We ran PBEsol on r²SCAN geometries on interstitial H (1.6 Å into the monoclinic HfO2(010) from the electrode's outer plane; nearest its centre are H at 0.0 Å, Mo at 1.8 Å and Hf at 2.0 Å) in a stack of Mo(110)/m-HfO₂(010)/Mo(110) stack with 5.6 extra O atoms per nm² (remark: atoms' shifts narrowly missed their lab check; one small model of the interface) and found that its defect-induced initial-state Mo 3d binding-energy shift for one atom 3.5 Å from the defect center (lower-valued of 2 site types at that distance) is -0.02 eV, its change in Mo 3d binding energy on introducing the defect (initial-state model, single atom, higher in value of 2 kinds of site 3.5 Å from the defect centre) is 0.04 eV and its defect-induced O 1s BE shift in the initial-state approximation (one atom, 3.6 Å from the defect center) is -0.07 eV.
When Mg on Si's site (3.2 Å into the amorphous SiO2 from the electrode's outer plane; nearest its centre are Mg at 0.0 Å, O at 1.8 Å and O at 2.0 Å) in a stack of a-SiO₂ between two Mo(110) contacts (1.8 extra O/nm²) is calculated with PBEsol on r²SCAN geometries (remark: atoms' shifts narrowly missed their lab check; one small model of the interface; the stack has a lower, rebuilt form; includes a wider rearrangement of the stack), the defect-induced Mo 3d BE shift in the initial-state approximation (one atom, 3.2 Å from the defect center) is 0.01 eV, the defect-induced O 1s BE shift in the initial-state approximation (one atom, 3.3 Å from the defect center) is -0.15 eV, the defect-induced Si 2p BE shift in the initial-state approximation (one atom, 3.4 Å from the defect center) is 0.10 eV, the average initial-state O 1s BE shift due to the defect for 2 atoms 3.6 Å from its center is 0.10 eV, the defect-induced Mo 3d BE shift in the initial-state approximation (one atom, 3.6 Å from the defect center) is 0.24 eV and the defect-induced O 1s BE shift in the initial-state approximation (one atom, 3.7 Å from the defect center) is 0.25 eV.
When an S vacancy (charge +1; spin moment 1 μB; 1.5 Å into the monolayer MoS2 from the interface; nearest its centre are S at 1.0 Å, Mo at 2.3 Å and S at 2.3 Å) in a stack of amorphous SiO2 on monolayer MoS2 is calculated with PBEsol on HSE06+D3(BJ) geometries (remark: atoms' shifts narrowly missed their lab check; one small model of the interface; includes a wider rearrangement of the stack; atoms move off their sites), the defect-induced Mo 3d BE shift in the initial-state approximation (one atom, 3.2 Å from the defect center) is 0.30 eV, the defect-induced Mo 3d BE shift in the initial-state approximation (one atom, 3.3 Å from the defect center) is 0.34 eV, the defect-induced S 2p BE shift in the initial-state approximation (one atom, 3.4 Å from the defect center) is 0.37 eV, the average initial-state S 2p BE shift due to the defect for 2 atoms 4.0 Å from its center is 0.36 eV, the average initial-state S 2p BE shift due to the defect for 2 atoms 4.1 Å from its center is 0.39 eV and the defect-induced initial-state Mo 3d binding-energy shift for one atom 4.4 Å from the defect center (lower-valued of 2 site types at that distance) is 0.22 eV.